Calculated properties

CCSD(T)//ωB97X-D3(BJ) predicts that the gas-phase oxidative addition IrCp + CH3CH2I → Ir(C2H5)CpI (remark: the same calculation in ωB97M-V missed its lab check on transition metals' reaction enthalpies; strong spin-orbit coupling is left out) has a reaction enthalpy at 298 K of -412.1 kJ/mol.

ωB97M-V//ωB97X-D3(BJ) gives the gas-phase protolysis HfI4 + HN(CH3)2 → Hf(N(CH3)2)I3 + HI (remark: this method missed its lab check on transition metals' reaction enthalpies) a reaction enthalpy at 298 K of 36.6 kJ/mol, a Gibbs energy of reaction at 100 °C and 1 bar of 36.5 kJ/mol, a Gibbs energy of reaction at 200 °C and 1 bar of 36.4 kJ/mol, a Gibbs energy of reaction at 300 °C and 1 bar of 36.1 kJ/mol and a Gibbs energy of reaction at 400 °C and 1 bar of 35.7 kJ/mol.

r2SCAN-D4//ωB97X-D3(BJ) gives gas-phase ligand exchange between GeCl4 and SiF4 to form GeCl3F and SiClF3 (remark: not checked against measurements) a reaction enthalpy at 298 K of 56.5 kJ/mol.

PW6B95-D3(BJ)//ωB97X-D3(BJ) predicts that gas-phase ligand exchange between MoHCl4 and BH3 to form MoH2Cl3 and BH2Cl (remark: not checked against measurements) has a reaction enthalpy at 298 K of -47.3 kJ/mol.

ωB97M-V//ωB97X-D3(BJ) predicts that the gas-phase oxidative addition Rh(C2H4)2(acac) + SiH2Cl2 → Rh(SiH2Cl)(C2H4)2(acac)Cl (acac: acetylacetonate) (remark: this method missed its lab check on transition metals' reaction enthalpies) has a reaction enthalpy at 298 K of 11.3 kJ/mol, a Gibbs energy of reaction at 100 °C and 1 bar of 71.5 kJ/mol, a Gibbs energy of reaction at 200 °C and 1 bar of 88.1 kJ/mol, a Gibbs energy of reaction at 300 °C and 1 bar of 104.5 kJ/mol and a Gibbs energy of reaction at 400 °C and 1 bar of 120.8 kJ/mol.

r2SCAN-D4//ωB97X-D3(BJ) gives the protolytic elimination of HCl from Al(CH3O)2Cl + CH3OH to form Al(CH3O)3 in the gas phase a reaction enthalpy at 298 K of 26.1 kJ/mol.

ωB97M-V//ωB97X-D3(BJ) predicts that the gas-phase protolysis TiCpCl3 + N2H4 → Ti(NH2NH)Cl3 + CpH (remark: this method missed its lab check on transition metals' reaction enthalpies) has a reaction enthalpy at 298 K of 30.5 kJ/mol, a Gibbs energy of reaction at 100 °C and 1 bar of 27.6 kJ/mol, a Gibbs energy of reaction at 200 °C and 1 bar of 26.7 kJ/mol, a Gibbs energy of reaction at 300 °C and 1 bar of 25.7 kJ/mol and a Gibbs energy of reaction at 400 °C and 1 bar of 24.6 kJ/mol.

r2SCAN-D4//ωB97X-D3(BJ) predicts that the reaction Pt(CH3)2(CO)2(g) + Si2H6(g) → Pt(SiH3)(CH3)(CO)2(g) + SiH3CH3(g) (remark: not checked against measurements) has a reaction enthalpy at 298 K of -77.4 kJ/mol.

PBE0-D3(BJ)//ωB97X-D3(BJ) predicts that gas-phase ligand exchange between MoOF4 and Zn(C2H5)2 to form MoO(C2H5)F3 and Zn(C2H5)F (remark: not checked against measurements) has a reaction enthalpy at 298 K of -12.0 kJ/mol.

PBE0-D3(BJ)//ωB97X-D3(BJ) predicts that the gas-phase ligand exchange Pt(MeCp)(CH3)3 + Al(C2H5)3 → Pt(C2H5)(MeCp)(CH3)2 + Al(C2H5)2(CH3) (remark: not checked against measurements) has a reaction enthalpy at 298 K of -18.4 kJ/mol.

PW6B95-D3(BJ)//ωB97X-D3(BJ) gives gas-phase ligand exchange between SnCl4 and Al(N(CH3)2)3 to form Sn(N(CH3)2)Cl3 and Al(N(CH3)2)2Cl (remark: not checked against measurements) a reaction enthalpy at 298 K of -16.8 kJ/mol.

r2SCAN-D4//ωB97X-D3(BJ) gives the gas-phase abstraction Ru(acac)3 + OH → Ru(CH3C(O)CHC(CH2)O)(acac)2 + H2O (acac: acetylacetonate) (remark: the same calculation in ωB97M-V missed its lab check on transition metals' reaction enthalpies) a reaction enthalpy at 298 K of -121.3 kJ/mol.

PW6B95-D3(BJ)//ωB97X-D3(BJ) predicts that the gas-phase protolysis HfCl4 + HBr → HfBrCl3 + HCl (remark: the same calculation in ωB97M-V missed its lab check on transition metals' reaction enthalpies) has a reaction enthalpy at 298 K of 0.9 kJ/mol.

PW6B95-D3(BJ)//ωB97X-D3(BJ) predicts that the addition reaction W((CH3)3CN)2(N(CH3)2)2 + CH3OH → W((CH3)3CNH)((CH3)3CN)(N(CH3)2)2(CH3O) in the gas phase (remark: not checked against measurements) has a reaction enthalpy at 298 K of -58.9 kJ/mol.

ωB97M-V//ωB97X-D3(BJ) predicts that the gas-phase reaction Mo(cyclo[CH2CHCHCHCHCHCH])(CO)2 + Si(NH2)(OSiH3)3 → MoH(NHSi(OSiH3)3)(cyclo[CH2CHCHCHCHCHCH])(CO)2 (second reactant: a molecular model of an amino group on oxide; surface modeled: silicon oxynitride) (remark: not checked against measurements; a species has a lower, rearranged form; the path may end in a higher isomer of the product) has a reaction enthalpy at 298 K of -64.8 kJ/mol, a Gibbs energy of reaction at 100 °C and 1 bar of 19.3 kJ/mol, a Gibbs energy of reaction at 200 °C and 1 bar of 42.4 kJ/mol, a Gibbs energy of reaction at 300 °C and 1 bar of 65.4 kJ/mol and a Gibbs energy of reaction at 400 °C and 1 bar of 88.4 kJ/mol.

PBE0-D3(BJ)//ωB97X-D3(BJ) predicts that the formation of RuH2(SiH3)2(PF3)3 from RuH2(PF3)3 and Si2H6 by gas-phase oxidative addition (remark: the same calculation in ωB97M-V missed its lab check on transition metals' reaction enthalpies; an atom bridges the metal and another atom in the product; the path may end in a higher isomer of the product) has a reaction enthalpy at 298 K of -151.3 kJ/mol.

ωB97M-V//ωB97X-D3(BJ) predicts that the gas-phase ligand exchange Sn(N(CH3)2)4 + AlCl3 → Sn(N(CH3)2)3Cl + Al(N(CH3)2)Cl2 (remark: not checked against measurements) has a reaction enthalpy at 298 K of -46.5 kJ/mol, a Gibbs energy of reaction at 100 °C and 1 bar of -52.7 kJ/mol, a Gibbs energy of reaction at 200 °C and 1 bar of -54.7 kJ/mol, a Gibbs energy of reaction at 300 °C and 1 bar of -56.6 kJ/mol and a Gibbs energy of reaction at 400 °C and 1 bar of -58.6 kJ/mol.

ωB97M-V//ωB97X-D3(BJ) predicts that the protolytic elimination of H2 from SiHF2N(CH3)2 + HF to form SiF3N(CH3)2 in the gas phase has a reaction enthalpy at 298 K of -142.7 kJ/mol, a Gibbs energy of reaction at 100 °C and 1 bar of -129.8 kJ/mol, a Gibbs energy of reaction at 200 °C and 1 bar of -126.6 kJ/mol, a Gibbs energy of reaction at 300 °C and 1 bar of -123.6 kJ/mol and a Gibbs energy of reaction at 400 °C and 1 bar of -120.7 kJ/mol.

PBE0-D3(BJ)//ωB97X-D3(BJ) predicts that the gas-phase ligand exchange Cu(dmap)2 + BCl3 → Cu(dmap)Cl + BCl2OCH(CH2N(CH3)2)(CH3) (dmap: 1-dimethylamino-2-propoxide) (remark: not checked against measurements) has a reaction enthalpy at 298 K of -132.8 kJ/mol.

PBE0-D3(BJ)//ωB97X-D3(BJ) gives the gas-phase abstraction by Br from Rh(N,N'-dimethylacetamidinate)(CO)2, giving Rh(CH3NC(CH3)NCH2)(CO)2 + HBr (Me-amd: N,N'-dimethylacetamidinate) (remark: the same calculation in ωB97M-V missed its lab check on transition metals' reaction enthalpies) a reaction enthalpy at 298 K of -14.0 kJ/mol.

ωB97M-V//ωB97X-D3(BJ) predicts that the gas-phase ligand exchange SnH2Cl2 + BH3 → SnH3Cl + BH2Cl (remark: not checked against measurements) has a reaction enthalpy at 298 K of -16.3 kJ/mol, a Gibbs energy of reaction at 100 °C and 1 bar of -19.6 kJ/mol, a Gibbs energy of reaction at 200 °C and 1 bar of -20.4 kJ/mol, a Gibbs energy of reaction at 300 °C and 1 bar of -21.3 kJ/mol and a Gibbs energy of reaction at 400 °C and 1 bar of -22.1 kJ/mol.

r2SCAN-D4//ωB97X-D3(BJ) predicts that the reaction Co(CH2CHCH2)(CO)3(g) + SiHCl3(g) → Co(SiCl3)(CO)3(g) + CH3CHCH2(g) (remark: not checked against measurements; an atom bridges the metal and another atom in the product) has a reaction enthalpy at 298 K of 25.5 kJ/mol.

PBE0-D3(BJ)//ωB97X-D3(BJ) gives the formation of RhH2(PH2)(CO)3 from RhH(CO)3 and PH3 by gas-phase oxidative addition (remark: the same calculation in ωB97M-V missed its lab check on transition metals' reaction enthalpies) a reaction enthalpy at 298 K of -19.6 kJ/mol.

r2SCAN-D4//ωB97X-D3(BJ) gives the gas-phase insertion reaction of SiCl2 with IrCl3 giving Ir(SiCl3)Cl2 (remark: the same calculation in ωB97M-V missed its lab check on transition metals' reaction enthalpies; strong spin-orbit coupling is left out) a reaction enthalpy at 298 K of -326.0 kJ/mol.

PBE0-D3(BJ)//ωB97X-D3(BJ) predicts that the gas-phase protolysis SiH(CH3)3 + PH3 → CH3Si(CH3)2PH2 + H2 has a reaction enthalpy at 298 K of -16.4 kJ/mol.

ωB97M-V//ωB97X-D3(BJ) predicts that the gas-phase ligand exchange NiCl2 + Al(N(CH3)2)3 → Ni(N(CH3)2)Cl + Al(N(CH3)2)2Cl (remark: not checked against measurements) has a reaction enthalpy at 298 K of -20.6 kJ/mol, a Gibbs energy of reaction at 100 °C and 1 bar of -34.6 kJ/mol, a Gibbs energy of reaction at 200 °C and 1 bar of -38.5 kJ/mol, a Gibbs energy of reaction at 300 °C and 1 bar of -42.4 kJ/mol and a Gibbs energy of reaction at 400 °C and 1 bar of -46.3 kJ/mol.

CCSD(T)//ωB97X-D3(BJ) predicts that the gas-phase oxidative addition Co(CH2CHCH2)(CO)2 + HI → CoH(CH2CHCH2)I(CO)2 (remark: the same calculation in ωB97M-V missed its lab check on transition metals' reaction enthalpies; a large T1 diagnostic; a species has a lower, rearranged form; the path may end in a higher isomer of the product) has a reaction enthalpy at 298 K of -81.7 kJ/mol.

r2SCAN-D4//ωB97X-D3(BJ) predicts that gas-phase ligand exchange between NbH3Cl2 and SiH4 to form NbH4Cl and SiH3Cl (remark: not checked against measurements) has a reaction enthalpy at 298 K of 131.1 kJ/mol.

r2SCAN-D4//ωB97X-D3(BJ) gives gas-phase ligand exchange between InH(CH3)2 and SiH4 to form InH2(CH3) and SiH3CH3 (remark: not checked against measurements) a reaction enthalpy at 298 K of -21.9 kJ/mol.